Calculated properties

compound & symmetry & case & theory & remark & result \\
\hline
W3Mo & R-3m & - & DFT (PBE) & - & volume 16 Å³ per atom \\
Co$_{2}$NiSi$_{6}$ & No. 139 & - & DFT-LDA & doubtful: it includes the strain energy of another functional's geometry & formation energy -0.6 eV per atom \\
Sn4S5Se3 & R3m & Bi substituting for Sn (next to 3 S and 3 Se), 1 in 8 & DFT (r2SCAN) & - & lattice constant a 7.498 Å; lattice constant c 18.89 Å; mean distance from the doped site to its 6 nearest neighbours 2.798 Å; change in volume per atom 2.009 % \\
In$_{3}$Al$_{3}$As$_{2}$PBi$_{3}$ & No. 8 & - & r2SCAN+rVV10 & - & volume 29 Å³ per atom \\
K$_{3}$SO$_{2}$ & No. 143 & - & DFT (PBE) & - & mean electron effective mass 0.68 electron masses \\
GaAlO3 & R-3 & (0001) surface, 4.4 Å film & DFT (PBEsol) & - & electron affinity 3.1 eV \\
(10$\bar{1}$0) ZnO surface & - & 11.4 Å film & DFT (PBE) & - & mean distance to the nearest neighbour 1.947 Å; distance between the film's outermost nuclei 9.485 Å; shortest distance between two atoms 1.870 Å \\
(100) ordered PtGe$_{0.5}$Si$_{0.5}$ surface & No. 31 & 7.2 Å film & DFT-LDA & - & density of states within about 0.2 eV of the Fermi level 0.405 states/eV per atom \\